Calculated properties

Formula & Space group & Case & Theory & Distance from the Cu atom to its nearest neighbour, P (charge -2) [Å] & Displacement of the Cu atom from the lattice site (charge -2) [Å] \\
\hline
ordered Ga₀.₂₅Al₀.₇₅P & P4̄3m, #215 & substitutional Cu impurity at the Al site, alloy with ordered site occupancies & hybrid DFT (HSE06) & 2.31 & 0.01 \\